Simulation summary

[r²SCAN+rVV10] zinc(0001)/SrO-terminated strontium titanate (001) stack: equilibrium interfacial distance d_0 = 2.75 Å
[r²SCAN+rVV10] silver(001)/Mg-terminated potassium magnesium fluoride (001) stack: equilibrium interfacial distance d_0 = 2.71 Å
[r²SCAN+rVV10] chromium(110)/tantalum(V) nitride (110) stack: equilibrium interfacial distance d_0 = 1.38 Å
[r²SCAN+rVV10] lead(111)/lanthanum scandate (100) stack: equilibrium interfacial distance d_0 = 2.41 Å
[r²SCAN+rVV10] palladium(001)/α-silicon nitride-type silicon nitride (0001) stack: equilibrium interfacial distance d_0 = 1.66 Å
[r²SCAN+rVV10] RuAl(110) on Si-ended W5Si3(110) (W5Si3 structure): equilibrium interfacial distance d_0 = 1.75 Å
[r²SCAN+rVV10] osmium(0001)/strontium orthotitanate (001) stack (remark: the interface didn't stay intact): equilibrium interfacial distance d_0 = 2.48 Å
[r²SCAN+rVV10] aluminum(111)/nickel disilicide (111) stack: equilibrium interfacial distance d_0 = 2.12 Å
[r²SCAN+rVV10] tantalum(110)/baddeleyite-type zirconia(111) stack: equilibrium interfacial distance d_0 = 1.29 Å
[r²SCAN+rVV10] ruthenium(0001)/layered boron nitride-type boron nitride (0001) stack: equilibrium interfacial distance d_0 = 2.12 Å
[r²SCAN+rVV10] ruthenium(0001)/cobalt monosilicide (001) stack: equilibrium interfacial distance d_0 = 1.91 Å
[r²SCAN+rVV10] rhodium(111)/SrO-terminated strontium titanate (001) stack: equilibrium interfacial distance d_0 = 2.45 Å
[r²SCAN+rVV10] beryllium(0001)/polar orthorhombic hafnia-type zirconia(110) stack: equilibrium interfacial distance d_0 = 1.50 Å
[r²SCAN+rVV10] tungsten(110)/corundum-type indium oxide (112̄0) stack: equilibrium interfacial distance d_0 = 1.18 Å
[r²SCAN+rVV10] tantalum(110)/yttrium oxide (110) stack: equilibrium interfacial distance d_0 = 2.26 Å
[r²SCAN+rVV10] copper(111)/sodium chloride (110) stack: equilibrium interfacial distance d_0 = 2.62 Å
[r²SCAN+rVV10] scandium(0001)/rock salt-type tantalum nitride (110) stack: equilibrium interfacial distance d_0 = 1.66 Å
[r²SCAN+rVV10] titanium aluminide (101)/zinc fluoride (110) stack: equilibrium interfacial distance d_0 = 1.36 Å
[r²SCAN+rVV10] zinc(0001)/lithium niobate (112̄0) stack: equilibrium interfacial distance d_0 = 2.40 Å
[r²SCAN+rVV10] tin(100)/calcium zirconate (001) stack: equilibrium interfacial distance d_0 = 2.14 Å
[r²SCAN+rVV10] Mo(110) on Li-ended LiAlO2(101) (γ-LiAlO2 structure): equilibrium interfacial distance d_0 = 1.88 Å
[r²SCAN+rVV10] osmium(0001)/zinc tungstate (010) stack: equilibrium interfacial distance d_0 = 2.03 Å
[r²SCAN+rVV10] Zn(0001) on Ti-ended CaTiO3(010) (orthorhombic perovskite structure): equilibrium interfacial distance d_0 = 2.35 Å
[r²SCAN+rVV10] iron(110)/sodium oxide (111) stack: equilibrium interfacial distance d_0 = 2.86 Å
[r²SCAN+rVV10] titanium(0001)/β-silicon nitride-type silicon nitride (101̄0) stack: equilibrium interfacial distance d_0 = 1.76 Å
[r²SCAN+rVV10] iron(110)/aluminum fluoride (011̄2) stack: equilibrium interfacial distance d_0 = 1.82 Å
[r²SCAN+rVV10] CuAu(101) on LiTaO3(10−10) (lithium niobate structure): equilibrium interfacial distance d_0 = 1.84 Å
[r²SCAN+rVV10] copper(001)/niobium pentoxide (111) stack: equilibrium interfacial distance d_0 = 1.61 Å
[r²SCAN+rVV10] cobalt(0001)/lithium carbonate (001) stack: equilibrium interfacial distance d_0 = 2.67 Å
[r²SCAN+rVV10] Au(111) on YOF(0001) (rhombohedral oxyfluoride structure): equilibrium interfacial distance d_0 = 2.73 Å
[r²SCAN+rVV10] Ir(001) on ThO2(110) (fluorite structure): equilibrium interfacial distance d_0 = 2.26 Å
[r²SCAN+rVV10] CuZn(110)/diamond-type carbon(110) stack: equilibrium interfacial distance d_0 = 1.78 Å